DFT results

Q: What does r2SCAN meta-GGA give for O3-type CrNaS2 (space group R-3m, rhombohedral)?
A: The main component Vzz of the EFG tensor at Na is -0.43 ×10²¹ V/m², the ηQ(Na) is 0.00, the unsigned quadrupole coupling constant (QCC) of Na is 1.08 MHz, the highest nuclear quadrupole resonance frequency of sodium is 0.540 MHz, the main component Vzz of the EFG tensor at Cr is 0.95 ×10²¹ V/m² and the ηQ(Cr) is 0.00.

Task: estimate the r²SCAN+rVV10 result for MnK2Te2 (space group Ibam, orthorhombic).
Answer: main component Vzz of the EFG tensor at K -0.61 ×10²¹ V/m², ηQ(K) 0.09, unsigned quadrupole coupling constant (QCC) of K 0.884 MHz, highest nuclear quadrupole resonance frequency of potassium 0.443 MHz, main component Vzz of the EFG tensor at Mn -0.78 ×10²¹ V/m² and ηQ(Mn) 0.44

Q: What does r2SCAN meta-GGA give for Zn2Y2GeSi (space group Pmmn, orthorhombic)?
A: The main component Vzz of the EFG tensor at Si is -0.21 ×10²¹ V/m² and the ηQ(Si) is 0.48.

Q: What does r2SCAN meta-GGA give for Li6Si2O7 (space group P-421m, tetragonal)?
A: The main component Vzz of the EFG tensor at Si is 3.54 ×10²¹ V/m² and the ηQ(Si) is 0.17.

Task: estimate the r2SCAN meta-GGA result for InAu4La2Si3 (space group P-4m2, tetragonal).
Answer: main component Vzz of the EFG tensor at La 6.02 ×10²¹ V/m², ηQ(La) 0.56, unsigned quadrupole coupling constant (QCC) of La 30.0 MHz, highest nuclear quadrupole resonance frequency of lanthanum 6.22 MHz, main component Vzz of the EFG tensor at In -12.7 ×10²¹ V/m² and ηQ(In) 0.00

Task: estimate the r²SCAN+U result for CoNiAgF6 (space group C2/c, monoclinic).
Answer: main component Vzz of the EFG tensor at Ag 1.51 ×10²¹ V/m², ηQ(Ag) 0.90, main component Vzz of the EFG tensor at Ni 0.56 ×10²¹ V/m², ηQ(Ni) 0.35, unsigned quadrupole coupling constant (QCC) of Ni 2.21 MHz and highest nuclear quadrupole resonance frequency of nickel 1.13 MHz

Task: estimate the r2SCAN meta-GGA result for AuRh2Ca8 (space group Cm, monoclinic).
Answer: main component Vzz of the EFG tensor at Rh -5.88 ×10²¹ V/m² and ηQ(Rh) 0.20

Q: What does r2SCAN meta-GGA give for PbTh2C (space group R-3m, rhombohedral)?
A: The main component Vzz of the EFG tensor at C is -0.06 ×10²¹ V/m² and the ηQ(C) is 0.00.

Q: What does r2SCAN meta-GGA give for Cu2AgGeS4 (space group I-42m, tetragonal)?
A: The main component Vzz of the EFG tensor at Ge is -1.20 ×10²¹ V/m², the ηQ(Ge) is 0.00, the unsigned quadrupole coupling constant (QCC) of Ge is 5.67 MHz, the highest nuclear quadrupole resonance frequency of germanium is 0.944 MHz, the main component Vzz of the EFG tensor at S is 12.0 ×10²¹ V/m² and the ηQ(S) is 0.10.

Task: estimate the r2SCAN meta-GGA result for La4O4BrCl3 (space group P4mm, tetragonal).
Answer: main component Vzz of the EFG tensor at Br -0.70 ×10²¹ V/m², ηQ(Br) 0.00, unsigned quadrupole coupling constant (QCC) of Br 5.26 MHz and highest nuclear quadrupole resonance frequency of bromine 2.63 MHz

Q: What does r2SCAN meta-GGA give for Hf2PtAs (space group P21/m)?
A: The main component Vzz of the EFG tensor at As is -5.53 ×10²¹ V/m², the ηQ(As) is 0.83, the unsigned quadrupole coupling constant (QCC) of As is 41.6 MHz and the highest nuclear quadrupole resonance frequency of arsenic is 23.1 MHz.

Task: estimate the r2SCAN meta-GGA result for In2PtRh (space group P4/mmm, tetragonal).
Answer: main component Vzz of the EFG tensor at Rh 1.82 ×10²¹ V/m², ηQ(Rh) 0.00, main component Vzz of the EFG tensor at In -4.71 ×10²¹ V/m², ηQ(In) 0.48, unsigned quadrupole coupling constant (QCC) of In 87.9 MHz and highest nuclear quadrupole resonance frequency of indium 14.4 MHz

Q: What does r2SCAN meta-GGA give for In2PdSrGe (space group I4mm, tetragonal)?
A: The main component Vzz of the EFG tensor at Ge is -3.29 ×10²¹ V/m², the ηQ(Ge) is 0.00, the unsigned quadrupole coupling constant (QCC) of Ge is 15.6 MHz and the highest nuclear quadrupole resonance frequency of germanium is 2.60 MHz.

Task: estimate the r2SCAN meta-GGA result for Cu2YSb2 (space group Cmcm, orthorhombic).
Answer: main component Vzz of the EFG tensor at Y -0.70 ×10²¹ V/m² and ηQ(Y) 0.58

Task: estimate the r2SCAN meta-GGA result for Pd2ScCa (space group P4/mmm, tetragonal).
Answer: main component Vzz of the EFG tensor at Ca -1.63 ×10²¹ V/m², ηQ(Ca) 0.00, unsigned quadrupole coupling constant (QCC) of Ca 1.61 MHz, highest nuclear quadrupole resonance frequency of calcium 0.345 MHz, main component Vzz of the EFG tensor at Sc 1.13 ×10²¹ V/m² and ηQ(Sc) 0.00

Task: estimate the r2SCAN meta-GGA result for Y2Cu4Ge3Si (space group P-4m2).
Answer: main component Vzz of the EFG tensor at Y 2.94 ×10²¹ V/m², ηQ(Y) 0.15, main component Vzz of the EFG tensor at Si -4.21 ×10²¹ V/m² and ηQ(Si) 0.00

Q: What does r²SCAN+rVV10 give for C13H13N (space group P21, monoclinic)?
A: The main component Vzz of the EFG tensor at N is -9.13 ×10²¹ V/m², the ηQ(N) is 0.19, the unsigned quadrupole coupling constant (QCC) of N is 4.51 MHz and the highest nuclear quadrupole resonance frequency of nitrogen is 3.60 MHz.

Q: What does r²SCAN+rVV10 give for Mg2TeSe (space group R3m, rhombohedral)?
A: The main component Vzz of the EFG tensor at Te is 6.52 ×10²¹ V/m², the ηQ(Te) is 0.00, the main component Vzz of the EFG tensor at Se is -3.58 ×10²¹ V/m² and the ηQ(Se) is 0.00.

Q: What does r2SCAN meta-GGA give for Ga2Ag2Sr (space group I4/mmm, tetragonal)?
A: The main component Vzz of the EFG tensor at Ga is -3.87 ×10²¹ V/m², the ηQ(Ga) is 0.00, the unsigned quadrupole coupling constant (QCC) of Ga is 16.0 MHz and the highest nuclear quadrupole resonance frequency of gallium is 8.00 MHz.

Q: What does r2SCAN meta-GGA give for Pd5RhTi2 (space group Pbam, orthorhombic)?
A: The main component Vzz of the EFG tensor at Ti is 0.31 ×10²¹ V/m², the ηQ(Ti) is 0.80, the unsigned quadrupole coupling constant (QCC) of Ti is 1.83 MHz, the highest nuclear quadrupole resonance frequency of titanium is 0.365 MHz, the main component Vzz of the EFG tensor at Rh is -6.57 ×10²¹ V/m² and the ηQ(Rh) is 0.16.

Q: What does r²SCAN+rVV10 give for Bi3InPd (space group C2/m, monoclinic)?
A: The main component Vzz of the EFG tensor at Pd is 0.70 ×10²¹ V/m², the ηQ(Pd) is 0.44, the unsigned quadrupole coupling constant (QCC) of Pd is 11.1 MHz, the highest nuclear quadrupole resonance frequency of palladium is 3.23 MHz, the main component Vzz of the EFG tensor at In is 15.6 ×10²¹ V/m² and the ηQ(In) is 0.37.

Task: estimate the r2SCAN meta-GGA result for Ni3Ti4Sc2N3 (space group C2/c, monoclinic).
Answer: main component Vzz of the EFG tensor at Sc 0.88 ×10²¹ V/m², ηQ(Sc) 0.47, unsigned quadrupole coupling constant (QCC) of Sc 4.70 MHz and highest nuclear quadrupole resonance frequency of scandium 0.983 MHz

Task: estimate the r²SCAN+U result for Li2CuCdF6 (space group C2/c).
Answer: main component Vzz of the EFG tensor at Li -0.101 ×10²¹ V/m², ηQ(Li) 0.09, unsigned quadrupole coupling constant (QCC) of Li 0.097 MHz, highest nuclear quadrupole resonance frequency of lithium 0.049 MHz, main component Vzz of the EFG tensor at Cu 26.4 ×10²¹ V/m² and ηQ(Cu) 0.34

Q: What does r2SCAN meta-GGA give for AlNi5Si2 (space group Pbam, orthorhombic)?
A: The main component Vzz of the EFG tensor at Al is -2.29 ×10²¹ V/m², the ηQ(Al) is 0.40, the unsigned quadrupole coupling constant (QCC) of Al is 8.12 MHz, the highest nuclear quadrupole resonance frequency of aluminum is 2.37 MHz, the main component Vzz of the EFG tensor at Si is 1.33 ×10²¹ V/m² and the ηQ(Si) is 0.08.

Q: What does r2SCAN meta-GGA give for InPd4Ca (space group F-43m, cubic)?
A: The main component Vzz of the EFG tensor at Ca is 0.00 ×10²¹ V/m², the main component Vzz of the EFG tensor at Pd is -7.10 ×10²¹ V/m², the ηQ(Pd) is 0.00, the unsigned quadrupole coupling constant (QCC) of Pd is 113 MHz, the highest nuclear quadrupole resonance frequency of palladium is 34.0 MHz and the main component Vzz of the EFG tensor at In is 0.00 ×10²¹ V/m².

Q: What does r2SCAN meta-GGA give for Y3Mg3Zn2Al (space group P-62m)?
A: The main component Vzz of the EFG tensor at Zn is -3.01 ×10²¹ V/m², the ηQ(Zn) is 0.00, the unsigned quadrupole coupling constant (QCC) of Zn is 8.87 MHz, the highest nuclear quadrupole resonance frequency of zinc is 2.66 MHz, the main component Vzz of the EFG tensor at Al is -0.86 ×10²¹ V/m² and the ηQ(Al) is 0.00.

Q: What does r²SCAN+rVV10 give for ScAgSrTe3 (space group Pnma, orthorhombic)?
A: The main component Vzz of the EFG tensor at Ag is 1.02 ×10²¹ V/m², the ηQ(Ag) is 0.08, the main component Vzz of the EFG tensor at Sr is 2.46 ×10²¹ V/m², the ηQ(Sr) is 0.81, the unsigned quadrupole coupling constant (QCC) of Sr is 18.2 MHz and the highest nuclear quadrupole resonance frequency of strontium is 2.86 MHz.

Task: estimate the r2SCAN meta-GGA result for ZnBiBaF7 (space group P21/c, monoclinic).
Answer: main component Vzz of the EFG tensor at Ba -8.07 ×10²¹ V/m², ηQ(Ba) 0.59, unsigned quadrupole coupling constant (QCC) of Ba 46.1 MHz, highest nuclear quadrupole resonance frequency of barium 24.3 MHz, main component Vzz of the EFG tensor at Bi 9.57 ×10²¹ V/m² and ηQ(Bi) 0.59

Task: estimate the r2SCAN meta-GGA result for Pd6NiMg5 (space group Immm, orthorhombic).
Answer: main component Vzz of the EFG tensor at Ni 2.75 ×10²¹ V/m², ηQ(Ni) 0.00, unsigned quadrupole coupling constant (QCC) of Ni 10.8 MHz and highest nuclear quadrupole resonance frequency of nickel 5.38 MHz

Q: What does r²SCAN+rVV10 give for Bi2Sc2Sr2P (space group I4/mmm, tetragonal)?
A: The main component Vzz of the EFG tensor at Sr is -5.87 ×10²¹ V/m², the ηQ(Sr) is 0.00, the unsigned quadrupole coupling constant (QCC) of Sr is 43.3 MHz, the highest nuclear quadrupole resonance frequency of strontium is 7.22 MHz, the main component Vzz of the EFG tensor at Sc is -9.36 ×10²¹ V/m² and the ηQ(Sc) is 0.27.

Task: estimate the r2SCAN meta-GGA result for Zr5Sn (space group P-62m).
Answer: main component Vzz of the EFG tensor at Sn -6.10 ×10²¹ V/m² and ηQ(Sn) 0.00

Task: estimate the r2SCAN meta-GGA result for VMo3P2 (space group Immm).
Answer: main component Vzz of the EFG tensor at V -2.86 ×10²¹ V/m², ηQ(V) 0.24, unsigned quadrupole coupling constant (QCC) of V 3.59 MHz, highest nuclear quadrupole resonance frequency of vanadium 0.766 MHz, main component Vzz of the EFG tensor at P 2.84 ×10²¹ V/m² and ηQ(P) 0.98